First-principles data

Crystal	Symmetry	System	Method	Wavenumber of the lowest-lying optical phonon at the Brillouin zone centre (negative if imaginary) [cm⁻¹]
Pb5Se4Te	R-3m	-1% biaxial strain in the (0001) plane	HSE	22.54
CsCl-type MnNi	-	+3% uniaxial strain along [111]	MEAM (force field)	282.2
AsAuBa2	R-3m	-	GGA-PBEsol	57.32
AlAsGa2Sb2	P3m1	+0.75% uniaxial strain along [0001]	r²SCAN	47.85
PbGe2Si2	R3m	on the lattice of SnGe2Si2	GGA-PBEsol	28.71
rock-salt InSe	-	+2.25% biaxial strain in the (001) plane	PBEsol+SOC	67.81
Ga2In2S3Se	Cm	+3% biaxial strain in the (100) plane, other dimensions held	SevenNet-0+D3(BJ) (machine-learned potential)	31.35
BaMgAg2V2O8	P-3	-	r²SCAN	50.88
AgMg2Pd	P4/mmm	-	MACE-MPA-0 (machine-learned potential)	84.42
trigonal Cl9Cs3Sb2	P-3m1	-	r²SCAN	30.54
Pt4InGa3Ge4	P-43m	-	MACE-MPA-0 (machine-learned potential)	61.58
CoH6Lu	R-3m	-	SevenNet-l3i5 (machine-learned potential)	114.8
Pb3Se3TeZn	R3m	on the lattice of Pb3CdSe3Te	MACE-MPA-0 (machine-learned potential)	-26.78
Hf2NiSi2	Immm	-	HSE	134.4
AlCuPd2	Cmmm	-	PET-OMat-S (machine-learned potential)	-35.35
Nb5Ni	Cmmm	at 20 GPa	r²SCAN	117.3